Simulation summary

Cu<sub>2</sub>GeSe<sub>3</sub> (copper germanium selenide) (Cmc2<sub>1</sub>), (110) face, thickness t = 11.7 Å
functional: r²SCAN+D3(BJ)-ATM
electron affinity: 4.33 eV

La8Bi4SbTe3 (R-3m), neutral Bi vacancy (site 2 of 2), 32-atom cell, from the pure elements
functional: r²SCAN+D4+SOC
remark: doubtful: it includes the strain energy of another functional's geometry
ΔE<sub>f</sub>: 3.81 eV

MgCd3Hf4Bi4 (Amm2)
functional: GGA-PBEsol
D(E) averaged from about 0.4 eV below to about 0.4 eV above E<sub>F</sub>: 0.474 states/eV per atom
formation energy referenced to the I4/mmm phases of MgHfBi and CdHfBi: 2.628 meV/atom

Cu3Ge (P63/mmc)
functional: HSE
calculated electronic band gap: 0.00 eV